Computed values

Q: What does HSE06 give for Mn on Ga's site next to a vacancy of Ga in wurtzite GaN (P63mc) (charge -2, spin 3/2, about Cs symmetry, nucleus: Ga with 4 N at 1.94 to 1.95 Å, 3.2 Å from the atom with the most spin, mean of 2 alike, the higher in isotropic coupling's size of 2 such) (remark: may be spin-contaminated; the isotropic part lacks core polarization)?
A: The ⁶⁹Ga A-tensor eigenvalue of least magnitude is 14.2 MHz, the gallium-69 hyperfine parameter along the principal axis of second-strongest coupling is 15.5 MHz and the largest-magnitude principal value of the ⁶⁹Ga hyperfine tensor is 18.8 MHz.